First-principles data

| Compound | System | Method | Remark | Result |
|---|---|---|---|---|
| a-InGaZnO4 | O atom (neighbours Ga at 1.81 Å (which has 4 O), Ga at 1.86 Å (4 O), In at 2.23 Å (6 O); 2.62 Å from the defect) at an O vacancy (charge +2; the missing O was bonded to 1 In, 1 Ga and 2 Zn; nearest metals Zn at 1.9 Å, Ga at 2.1 Å, Zn at 2.5 Å, In at 3.0 Å and Ga at 3.1 Å), broadening of 1 eV, energy axis shifted so the ZnO peak matches experiment | LAK with a full core hole on r2SCAN geometries | not checked against measurements; a learned potential made the glass | peak cross-section of the O K-edge absorption (1st of 2 peaks) 1.10 Mb; peak cross-section of the O K-edge absorption (2nd of 2 peaks) 0.51 Mb |
| amorphous InGaZnO_x (In/Ga/Zn molar ratio 1/1/2) | O atom (neighbours Ga at 1.84 Å (which has 5 O), Zn at 1.91 Å (4 O), Zn at 1.97 Å (4 O)), quenched sample no. 3, free of defects, convolved with a 1 eV broadening function, energies calibrated on the observed peak of ZnO | r2SCAN with half a core hole | not checked against measurements; a learned potential made the glass | peak cross-section of the O K-edge absorption (1st of 4 peaks) 1.07 Mb; peak cross-section of the O K-edge absorption (2nd of 4 peaks) 0.91 Mb; peak cross-section of the O K-edge absorption (3rd of 4 peaks) 0.78 Mb; peak cross-section of the O K-edge absorption (4th of 4 peaks) 0.48 Mb |
| amorphous InGaZnO_x (In/Ga/Zn molar ratio 2/1/1) | O atom (neighbours Ga at 1.81 Å (which has 4 O), Zn at 1.93 Å (4 O), Zn at 1.98 Å (4 O)), quenched sample no. 3, free of defects, convolved with a 1 eV broadening function, energies calibrated on the observed peak of ZnO | r2SCAN with half a core hole | not checked against measurements; a learned potential made the glass | peak cross-section of the O K-edge absorption (1st of 4 peaks) 1.16 Mb; peak cross-section of the O K-edge absorption (2nd of 4 peaks) 0.99 Mb; peak cross-section of the O K-edge absorption (3rd of 4 peaks) 0.80 Mb; peak cross-section of the O K-edge absorption (4th of 4 peaks) 0.43 Mb |
| amorphous InGaZnO_x (In/Ga/Zn molar ratio 2/1/2) | O atom (neighbours Zn at 1.96 Å (which has 4 O), Zn at 2.06 Å (5 O), In at 2.11 Å (4 O), In at 2.17 Å (6 O)), quenched sample no. 1, free of defects, convolved with a 1 eV broadening function, energies calibrated on the observed peak of ZnO | LAK with a full core hole on r2SCAN geometries | not checked against measurements; a learned potential made the glass | peak cross-section of the O K-edge absorption (the only peak) 1.26 Mb |
| amorphous InGaZnO_x (In/Ga/Zn molar ratio 10/1/1) | O atom (neighbours Ga at 1.90 Å (which has 5 O), Zn at 2.07 Å (5 O), In at 2.20 Å (6 O), In at 2.27 Å (7 O)), quenched sample no. 3, free of defects, convolved with a 1 eV broadening function, energies calibrated on the observed peak of ZnO | r2SCAN with half a core hole | not checked against measurements; a learned potential made the glass | peak cross-section of the O K-edge absorption (1st of 3 peaks) 0.85 Mb; peak cross-section of the O K-edge absorption (2nd of 3 peaks) 0.82 Mb; peak cross-section of the O K-edge absorption (3rd of 3 peaks) 1.03 Mb |
| amorphous InGaZnO_x (In/Ga/Zn molar ratio 5/1/6) | O atom (neighbours Zn at 1.94 Å (which has 5 O), In at 2.04 Å (6 O), In at 2.18 Å (4 O); 3.98 Å from the defect) at an O vacancy (charge 0; the missing O was bonded to 2 In, 1 Ga and 1 Zn; nearest metals Ga at 1.6 Å, In at 1.8 Å, Zn at 2.3 Å, In at 2.7 Å and In at 3.5 Å), broadening of 1 eV, energy axis shifted so the ZnO peak matches experiment | LAK with a full core hole on r2SCAN geometries | not checked against measurements; a learned potential made the glass | peak cross-section of the O K-edge absorption (1st of 4 peaks) 0.81 Mb; peak cross-section of the O K-edge absorption (2nd of 4 peaks) 0.79 Mb; peak cross-section of the O K-edge absorption (3rd of 4 peaks) 0.55 Mb; peak cross-section of the O K-edge absorption (4th of 4 peaks) 0.52 Mb |
| amorphous In-Zn oxide (In:Zn = 1:1) | O atom (neighbours Zn at 2.01 Å (which has 4 O), Zn at 2.05 Å (4 O), In at 2.18 Å (6 O), In at 2.19 Å (6 O)), defect-free, quenched sample 1, 1 eV broadening, energy scale calibrated to ZnO's measured peak | LAK with a full core hole on r2SCAN geometries | not checked against measurements; a learned potential made the glass | peak cross-section of the O K-edge absorption (1st of 2 peaks) 0.93 Mb; peak cross-section of the O K-edge absorption (2nd of 2 peaks) 1.00 Mb |
| amorphous In-Ga-Zn oxide (In:Ga:Zn = 3:1:2) | mean spectrum of 8 random O atoms, defect-free, quenched sample 1, 1 eV broadening, energy scale calibrated to ZnO's measured peak | r2SCAN with half a core hole | not checked against measurements; a learned potential made the glass | peak cross-section of the O K-edge absorption (1st of 2 peaks) 0.96 Mb; peak cross-section of the O K-edge absorption (2nd of 2 peaks) 0.86 Mb |
| amorphous InGaZnO_x (In/Ga/Zn molar ratio 1/2/1) | O atom (neighbours Ga at 1.82 Å (which has 4 O), Ga at 1.84 Å (5 O), Zn at 2.05 Å (5 O)), quenched sample no. 3, free of defects, convolved with a 1 eV broadening function, energies calibrated on the observed peak of ZnO | r2SCAN with half a core hole | not checked against measurements; a learned potential made the glass | peak cross-section of the O K-edge absorption (1st of 4 peaks) 1.17 Mb; peak cross-section of the O K-edge absorption (2nd of 4 peaks) 0.97 Mb; peak cross-section of the O K-edge absorption (3rd of 4 peaks) 0.69 Mb; peak cross-section of the O K-edge absorption (4th of 4 peaks) 0.46 Mb |
| amorphous In-Ga-Zn oxide (In:Ga:Zn = 4:2:3) | O atom (neighbours Ga at 1.85 Å (which has 4 O), Zn at 1.91 Å (4 O), In at 2.14 Å (5 O)), defect-free, quenched sample 3, 1 eV broadening, energy scale calibrated to ZnO's measured peak | r2SCAN with a full core hole | not checked against measurements; a learned potential made the glass | peak cross-section of the O K-edge absorption (1st of 3 peaks) 0.97 Mb; peak cross-section of the O K-edge absorption (2nd of 3 peaks) 0.79 Mb; peak cross-section of the O K-edge absorption (3rd of 3 peaks) 0.61 Mb |
| amorphous InGaZnO_x (In/Ga/Zn molar ratio 1/3/2) | O atom (neighbours Ga at 1.88 Å (which has 4 O), Ga at 2.02 Å (5 O), In at 2.17 Å (6 O)), quenched sample no. 3, free of defects, convolved with a 1 eV broadening function, energies calibrated on the observed peak of ZnO | r2SCAN with half a core hole | not checked against measurements; a learned potential made the glass | peak cross-section of the O K-edge absorption (1st of 2 peaks) 1.23 Mb; peak cross-section of the O K-edge absorption (2nd of 2 peaks) 0.93 Mb |
| amorphous In-Zn-O with In:Zn = 1:3 | O atom (of a hydroxyl; neighbours Zn at 1.96 Å (which has 4 O), Zn at 2.10 Å (5 O), Zn at 2.13 Å (4 O); H at 0.981 Å; 0.98 Å from the defect) at interstitial H (charge +1; as a hydroxyl; nearest metals Zn at 2.5 Å, Zn at 2.5 Å, Zn at 2.6 Å, Zn at 2.6 Å and Zn at 2.6 Å), broadening of 1 eV, energy axis shifted so the ZnO peak matches experiment | r2SCAN with a full core hole | not checked against measurements; a learned potential made the glass; includes a lasting rearrangement of the glass | peak cross-section of the O K-edge absorption (1st of 2 peaks) 1.21 Mb; peak cross-section of the O K-edge absorption (2nd of 2 peaks) 0.49 Mb |
| amorphous In-Ga oxide (In:Ga = 3:1) | O atom (neighbours In at 2.04 Å (which has 6 O), In at 2.06 Å (5 O), In at 2.07 Å (3 O); 3.63 Å from the defect) at an O vacancy (charge 0; the missing O was bonded to 4 In; nearest metals In at 1.8 Å, In at 2.2 Å, In at 2.3 Å, In at 2.4 Å and Ga at 3.6 Å), 1 eV broadening, energy scale calibrated to ZnO's measured peak | LAK with a full core hole on r2SCAN geometries | not checked against measurements; a learned potential made the glass | peak cross-section of the O K-edge absorption (1st of 4 peaks) 0.81 Mb; peak cross-section of the O K-edge absorption (2nd of 4 peaks) 0.82 Mb; peak cross-section of the O K-edge absorption (3rd of 4 peaks) 0.60 Mb; peak cross-section of the O K-edge absorption (4th of 4 peaks) 0.42 Mb |
| amorphous InGaZnO_x (In/Ga/Zn molar ratio 1/1/4) | O atom (neighbours Ga at 1.83 Å (which has 4 O), Zn at 1.93 Å (4 O), In at 2.22 Å (6 O)), quenched sample no. 4, free of defects, convolved with a 1 eV broadening function, energies calibrated on the observed peak of ZnO | r2SCAN with a full core hole | not checked against measurements; a learned potential made the glass | peak cross-section of the O K-edge absorption (1st of 3 peaks) 0.86 Mb; peak cross-section of the O K-edge absorption (2nd of 3 peaks) 0.93 Mb; peak cross-section of the O K-edge absorption (3rd of 3 peaks) 0.72 Mb |
| amorphous InGaZnO_x (In/Ga/Zn molar ratio 4/1/1) | O atom (of a hydroxyl; neighbours Zn at 2.05 Å (which has 4 O), In at 2.16 Å (6 O), In at 2.16 Å (6 O); H at 1.015 Å; 1.01 Å from the defect) at interstitial H (charge +1; as a hydroxyl; nearest metals Zn at 2.2 Å, Zn at 2.3 Å, In at 2.7 Å, In at 2.7 Å and In at 2.8 Å), broadening of 1 eV, energy axis shifted so the ZnO peak matches experiment | r2SCAN with a full core hole | not checked against measurements; a learned potential made the glass; includes a lasting rearrangement of the glass | peak cross-section of the O K-edge absorption (1st of 2 peaks) 1.10 Mb; peak cross-section of the O K-edge absorption (2nd of 2 peaks) 1.54 Mb |
| amorphous InGaZnO_x (In/Ga/Zn molar ratio 2/2/1) | O atom (neighbours Ga at 1.87 Å (which has 4 O), In at 2.12 Å (5 O), In at 2.15 Å (5 O)), quenched sample no. 2, free of defects, convolved with a 1 eV broadening function, energies calibrated on the observed peak of ZnO | r2SCAN with half a core hole | not checked against measurements; a learned potential made the glass | peak cross-section of the O K-edge absorption (1st of 4 peaks) 1.22 Mb; peak cross-section of the O K-edge absorption (2nd of 4 peaks) 0.76 Mb; peak cross-section of the O K-edge absorption (3rd of 4 peaks) 0.79 Mb; peak cross-section of the O K-edge absorption (4th of 4 peaks) 0.51 Mb |
| amorphous In-Ga-Zn oxide (In:Ga:Zn = 1:3:6) | O atom (neighbours Zn at 1.98 Å (which has 4 O), Zn at 2.01 Å (3 O), Zn at 2.03 Å (4 O), In at 2.09 Å (4 O)), defect-free, quenched sample 1, 1 eV broadening, energy scale calibrated to ZnO's measured peak | r2SCAN with a full core hole | not checked against measurements; a learned potential made the glass | peak cross-section of the O K-edge absorption (1st of 4 peaks) 0.92 Mb; peak cross-section of the O K-edge absorption (2nd of 4 peaks) 1.16 Mb; peak cross-section of the O K-edge absorption (3rd of 4 peaks) 0.39 Mb; peak cross-section of the O K-edge absorption (4th of 4 peaks) 0.34 Mb |
| amorphous Ga2O3 | O atom (neighbours Ga at 1.84 Å (which has 5 O), Ga at 1.86 Å (4 O), Ga at 1.97 Å (6 O)), defect-free, quenched sample 3, 1 eV broadening, energy scale calibrated to ZnO's measured peak | r2SCAN with a full core hole | not checked against measurements; a learned potential made the glass | peak cross-section of the O K-edge absorption (1st of 2 peaks) 1.22 Mb; peak cross-section of the O K-edge absorption (2nd of 2 peaks) 1.01 Mb |
| amorphous InGaZnO_x (In/Ga/Zn molar ratio 5/1/3) | mean spectrum of 8 random O atoms, quenched sample no. 1, free of defects, convolved with a 1 eV broadening function, energies calibrated on the observed peak of ZnO | r2SCAN with a full core hole | not checked against measurements; a learned potential made the glass | peak cross-section of the O K-edge absorption (1st of 2 peaks) 0.97 Mb; peak cross-section of the O K-edge absorption (2nd of 2 peaks) 0.73 Mb |
| a-In2O3 | O atom (neighbours In at 2.11 Å (which has 5 O), In at 2.22 Å (6 O), In at 2.23 Å (6 O), In at 2.26 Å (6 O)), quenched sample no. 1, free of defects, convolved with a 1 eV broadening function, energies calibrated on the observed peak of ZnO | LAK with a full core hole on r2SCAN geometries | not checked against measurements; a learned potential made the glass | peak cross-section of the O K-edge absorption (1st of 3 peaks) 1.08 Mb; peak cross-section of the O K-edge absorption (2nd of 3 peaks) 0.61 Mb; peak cross-section of the O K-edge absorption (3rd of 3 peaks) 0.72 Mb |